Calculated properties

RPBE//rev-vdW-DF2 gives the reaction Ni(CH3CH(CH2)CH3)Cl* → NiCl* + CH3CH(CH2)CH3* on Al-terminated NiAl(100) (remark: this method puts whole depositions too far uphill) a reaction energy E_rxn, non-interacting separate adsorbates of -0.38 eV.

optB88-vdW//rev-vdW-DF2 gives the reaction Al(CH3CH(CH2)CH3)3* → Al(CH3CH(CH2)CH3)2* + CH3CH(CH2)CH3* on Al/Cu-terminated θ-CuAl2(101) (remark: this method puts whole depositions too far uphill) a reaction energy E_rxn, non-interacting separate adsorbates of -0.55 eV.

RPBE//rev-vdW-DF2 gives the dissociation of adsorbed HCOOH into adsorbed CHOH and O on CO-precovered Rh(211) (9.4 CO per nm²) (slab cell with a surface area of 1.07 nm²) (remark: not checked against measurements) a reaction energy E_rxn, non-interacting separate adsorbates of 1.53 eV.

RPBE//rev-vdW-DF2 predicts that the reaction HCOOH* → HCO* + OH* on Ir(111) precovered with 2.5 Me-amd per nm² (1.61 nm² cell, Me-amd: N,N'-dimethylacetamidinate) (remark: not checked against measurements) has a reaction energy E_rxn, non-interacting separate adsorbates of 0.57 eV.

optB88-vdW//rev-vdW-DF2 gives CH₂NCCH* → CHCN* + CH₂* on the Al/Cu-terminated η2-CuAl(001) surface, indexed with b < c < a (remark: not checked against measurements) a reaction energy E_rxn, non-interacting separate adsorbates of -0.60 eV.

rev-vdW-DF2 gives the dissociation of adsorbed NH₃ into adsorbed NH₂ and H on NH-precovered Ru(10-15) (8.9 NH per nm²) (slab cell with a surface area of 1.35 nm²) (remark: not checked against measurements) a reaction energy E_rxn, non-interacting separate adsorbates of -0.31 eV.

RPBE//rev-vdW-DF2 predicts that the elementary step H₂* + I* ⟶ HI* + H* on I-precovered Mo(321) at 6.3 I per nm² (slab cell with a surface area of 1.11 nm²) (remark: not checked against measurements; an adsorbed state may be short-lived) has a reaction energy E_rxn, non-interacting separate adsorbates of 0.83 eV.

optB88-vdW//rev-vdW-DF2 predicts that the reaction Hf(NH2)F3* → Hf(NH)F3* + H* on Hf/N-terminated HfN(100) (remark: this method puts whole depositions too far uphill) has a reaction energy E_rxn, non-interacting separate adsorbates of -0.50 eV.

RPBE//r²SCAN+rVV10 predicts that the reaction O-Ta(NMe2)4* + OH → O-Ta(NMe2)3(OH)* + NMe2 (ligand's substitution by a radical; following O-H* + Ta(NMe2)5 → O-Ta(NMe2)4* + HNMe2; the grafted Ta is bonded to one O of the surface) on α-cristobalite SiO₂(101) terminated by 4.9 non-geminal single silanol groups per nm² (in-plane supercell area 1.63 nm²) (remark: not checked against measurements) has a reaction energy with both reactants and products at infinite separation of -2.45 eV, a ΔE_rxn from the separated reactants to the adsorbed products, prior to desorption of -2.30 eV and a ΔE_des of the gaseous product of -0.15 eV.

r²SCAN+rVV10 predicts that the etch step (*Ge)(*GeH)2Ge• + FNO(g) → (*Ge)(*GeH)2GeF + NO(g) (the dangling bond taking F from FNO) on (110)-oriented germanium in which every top surface atom carries one H atom (A_cell = 1.36 nm²) (remark: not checked against measurements) has an E_rxn (non-interacting products minus non-interacting reactants) of -1.96 eV, a ΔE (separated reactants → adsorbed products) of -2.08 eV and an E_des of the gaseous product of 0.13 eV.

optB88-vdW//rev-vdW-DF2 predicts that the reaction Zr(CH3O)(MeCp)2(CH3)* → Zr(CH3O)(MeCp)2(CH2)* + H* on Al-terminated D023-ZrAl3(110) (remark: this method puts whole depositions too far uphill) has a reaction energy E_rxn, non-interacting separate adsorbates of -0.64 eV.

optB88-vdW//rev-vdW-DF2 gives the dissociation of adsorbed CH₃CH into adsorbed CH₂CH and H on the Al/Ru-terminated RuAl(110) surface (remark: not checked against measurements) a reaction energy E_rxn, non-interacting separate adsorbates of -0.32 eV.